GGA-PBE gives orthorhombic CoFeAs in Pnma a net magnetic moment μ of 0.71 μB per atom. r²SCAN gives Mn6Ir2N in Pmma a net magnetic moment μ of 0.10 μB per atom. r²SCAN+rVV10 predicts that rhombohedral cesium bismuth bromide in R3m has a net magnetic moment μ of 0.00 μB per atom. PBE+U gives monoclinic iron antimonate in Cm a net magnetic moment μ of 0.28 μB per atom. r²SCAN+U gives Ba2TiSiO6 in P21/m a net magnetic moment μ of 0.00 μB per atom. r²SCAN gives tetragonal TiBa$_{2}$LiN$_{3}$ in P4/nmm a net magnetic moment μ of 0.00 μB per atom. r²SCAN predicts that SnYNaS4 in P4122, #91 has a net magnetic moment μ of 0.00 μB per atom. r²SCAN gives rhombohedral ZrKRbF$_{6}$ in R3 a net magnetic moment μ of 0.00 μB per atom. r²SCAN predicts that tetragonal CoMnCaSi$_{2}$ in P4/nmm has a net magnetic moment μ of 0.00 μB per atom. r²SCAN gives cubic cobalt sulfarsenide in P2$_{1}$3 a net magnetic moment μ of 0.00 μB per atom. GGA-PBEsol predicts that rhombohedral silver tantalate in R-3 has a net magnetic moment μ of 0.00 μB per atom. r²SCAN predicts that monoclinic Tl$_{3}$Ho$_{5}$ in C2/c (remark: 4f moments left out) has a net magnetic moment μ of 0.00 μB per atom. r²SCAN+rVV10 predicts that Rb2Mn4AuAs3 in P4/mmm has a net magnetic moment μ of 0.00 μB per atom. r²SCAN gives rhombohedral TiNa$_{2}$PoO$_{6}$ in R-3 a net magnetic moment μ of 0.00 μB per atom. HSE06 gives tetragonal strontium yttrium tantalate in I4/m a net magnetic moment μ of 0.00 μB per atom. r²SCAN predicts that orthorhombic PtRhYSi in Cmcm has a net magnetic moment μ of 0.00 μB per atom. r²SCAN gives monoclinic LiCsAs$_{2}$O$_{6}$ in C2 a net magnetic moment μ of 0.00 μB per atom. r²SCAN+rVV10 gives monoclinic Rh$_{2}$TlSbO$_{6}$ in C2/m a net magnetic moment μ of 0.00 μB per atom. r²SCAN predicts that cubic AgNaF$_{2}$ in Fd-3m has a net magnetic moment μ of 0.00 μB per atom. r²SCAN+U gives rhombohedral MoCrFe$_{2}$O$_{6}$ in R3 a net magnetic moment μ of 0.40 μB per atom. r²SCAN+rVV10 gives TlAgS in Cmcm a net magnetic moment μ of 0.00 μB per atom. HSE06 gives Na2LuBiO4 in I-4m2 a net magnetic moment μ of 0.00 μB per atom. r²SCAN predicts that SrMnCuP2 in P3m1 has a net magnetic moment μ of 0.00 μB per atom. GGA-PBE gives ScZrNi in Fmmm a net magnetic moment μ of 0.00 μB per atom. r²SCAN+U predicts that orthorhombic CrLi$_{2}$O$_{3}$ in Cmc2$_{1}$ has a net magnetic moment μ of 0.33 μB per atom. r²SCAN gives monoclinic Bi$_{7}$SnCd$_{4}$ in P2 a net magnetic moment μ of 0.00 μB per atom. r²SCAN predicts that Na5Zr2F13 in C2/m has a net magnetic moment μ of 0.00 μB per atom. r²SCAN gives PaCl4F in I4/m a net magnetic moment μ of 0.00 μB per atom. r²SCAN predicts that rhombohedral HgLuKTe$_{3}$ in R-3m has a net magnetic moment μ of 0.00 μB per atom. GGA-PBE predicts that monoclinic Fe$_{2}$O$_{2}$(OH)Cl·H$_{2}$O in P2$_{1}$ has a net magnetic moment μ of 0.00 μB per atom. GGA-PBE predicts that monoclinic TaLiNa$_{2}$O$_{4}$ in C2/c has a net magnetic moment μ of 0.00 μB per atom. r²SCAN+rVV10 predicts that orthorhombic CoMo$_{3}$B$_{3}$ in Cmcm has a net magnetic moment μ of 0.00 μB per atom.